Calculations on Ba4PdCuZn2 [P-6m2] with BEEF-vdW yield a calculated band gap of 0.00 eV.

With GLLB-SC, we obtain for monoclinic CuNbO3 [C2/m, no. 12] (+0.5% [001] uniaxial strain) a calculated band gap of 3.00 eV. When unstrained CuNbO3 (monoclinic, C2/m) is measured, the band gap is 2.0 eV.

With PBE0, we obtain for Sr2LuInTe4 [Imma] (C2/m order with 46% unlike pairs) a calculated band gap of 1.26 eV.

Calculations on orthorhombic Sb2O2Se [Immm, no. 71] (under 1 GPa) with rMS-RPBEl yield a calculated band gap of 0.00 eV.

With AM05, we obtain for trigonal NaSrRhF6 [P312, no. 149] ((0001) biaxial strain, ε = +1.6%) a calculated band gap of 2.00 eV.

With HSE06, we obtain for monoclinic Sr2RuFeO6 [C2/m, no. 12] a calculated band gap of 1.48 eV.

With HSE06, we obtain for Rb2Na2Ag2SbP [Pm] a calculated band gap of 1.28 eV.

With PBEsol+SOC, we obtain for hexagonal VZnGa [P6_3/mmc, no. 194] (under 6 GPa) a calculated band gap of 0.00 eV.

Calculations on tetragonal Ba2CdSe2F2 [P-4m2, no. 115] (shear strain of +2.4% between the [100] and [001] directions) with HSE06 yield a calculated band gap of 2.89 eV.

With r²SCAN, we obtain for monoclinic Ca2GaTe4 [P2_1/m, no. 11] (at the lattice parameters of Ba2GaTe4) a calculated band gap of 0.00 eV.

Calculations on orthorhombic AgCuHgGeSe4 [Ama2, no. 40] (+1.2% [100] uniaxial strain) with HSE06 yield a calculated band gap of 0.00 eV.

Calculations on S [P-1] (at 1.5 GPa) with HSE06+D3(BJ) yield a calculated band gap of 3.15 eV. Measurements on S (orthorhombic, Fddd) at ambient pressure find a band gap of 2.6 eV.

With HSE06+D3, we obtain for monoclinic C4H9N5 [C2/c, no. 15] ((001) biaxial strain, ε = -0.5%) a calculated band gap of 6.98 eV.

Calculations on cubic SiC2N4 [Pn-3m, no. 224] ((001) biaxial strain, ε = +3%) with HSE06 yield a calculated band gap of 5.61 eV.

Calculations on trigonal TiSTe [P3m1, no. 156] ((0001) biaxial strain, ε = +1.2%) with LDA yield a calculated band gap of 0.00 eV.

With HSE06, we obtain for tetragonal Fe7Ni [I4/mmm, no. 139] a calculated band gap of 0.00 eV.